Calculated properties

r²SCAN gives trigonal NaGeSb in #156 a ΔH$_f$ of -0.2 eV atom⁻¹. WC gives cubic SrLa$_2$Se$_4$ in #227 (remark: doubtful: it includes the strain energy of another functional's geometry) a ΔH$_f$ of -2.0 eV atom⁻¹.